Calculated properties

r2SCAN+rVV10 run on (001)-oriented polar orthorhombic Hf0.5Zr0.5O2 (space group Pca2_1) between short-circuited (110)-oriented tungsten electrodes, 8 cation planes thick, ordered alloy, bcc W strained to fit the film, abrupt single-domain model, polarization counted from cubic fluorite, with Sc in place of all the outermost cations and 1/2 O removed for each outermost cation at its top interface, polarized away from the top interface (remark: not checked against measurements) finished: change in electron barrier height at the top interface relative to the stoichiometric interface = 0.84 eV
r2SCAN+rVV10 run on a shorted capacitor of wurtzite Al0.67Sc0.33N (0001) between Ti-ended TiN(111) electrodes, 8 cation planes thick, ordered alloy with zigzag chains of the rarer cation, rock-salt TiN strained to fit the film, single domain, with Mg in place of all the outermost cations at its top interface, polarized toward the top interface (remark: not checked against measurements; the electrode is strained by up to 5.6%; an interface reacted) finished: change in electron barrier height at the top interface relative to the stoichiometric interface = -0.54 eV
RPBE on r2SCAN+rVV10 geometries run on short-circuited Ir/o-Hf0.5Zr0.5O2/Ir heterostructure (polar Pca2_1 phase, all layers (111)-oriented), 6 cation planes thick, ordered alloy, fcc Ir strained to fit the film, abrupt single-domain model, polarization counted from cubic fluorite, with 1/2 O removed for each outermost cation at its top interface, polarized toward the top interface (remark: not checked against measurements) finished: change in electron barrier height at the top interface relative to the stoichiometric interface = -0.28 eV
PBEsol on r2SCAN+rVV10 geometries run on a shorted capacitor of polar (Pca21) Hf0.5Zr0.5O2 (001) between Mo(110) electrodes, 8 cation planes thick, ordered alloy, bcc Mo strained to fit the film, abrupt single-domain model, polarization counted from cubic fluorite, with Y in place of all the outermost cations and 1/2 O removed for each outermost cation at its top interface, polarized toward the top interface (remark: not checked against measurements) finished: change in electron barrier height at the top interface relative to the stoichiometric interface = -0.54 eV
r2SCAN+rVV10 run on TiN/o-Hf0.5Zr0.5O2/TiN stack in short circuit ((001)-oriented Pca2_1 film, Ti-terminated (111) electrodes), 8 cation planes thick, ordered alloy, rock-salt TiN strained to fit the film, abrupt single-domain model, polarization counted from cubic fluorite, with 1/2 O added for each outermost cation at its top interface, polarized away from the top interface (remark: not checked against measurements; the film became distorted at an interface; the reference film became distorted at an interface) finished: change in electron barrier height at the top interface relative to the stoichiometric interface = -0.17 eV
TASK on r2SCAN+rVV10 geometries run on shorted BaTiO3-based FeCAP (P4mm phase, (001) orientation) with Pt(001) electrodes, 17 cation planes thick, ending in TiO2, fcc Pt strained to fit the film, abrupt single-domain model, with Hf in place of all the outermost cations at its top interface, polarized toward the top interface (remark: not checked against measurements; carriers spilled into the film in r2SCAN+rVV10, so barriers and fields reflect a pinned band edge, not the interface in the reference capacitor) finished: change in electron barrier height at the top interface relative to the stoichiometric interface = 1.12 eV